Computed values

[PBEsol] W3Mo2 (010) surface (Fmmm), 6.7-Å-thick slab: work function = 4.9 eV
[PBEsol] NiO (R-3m), neutral oxygen vacancy, periodic cell with 28 atoms: average outward relaxation of the first-neighbor shell around the defect = -0.124 Å, maximum host-atom displacement = 0.128 Å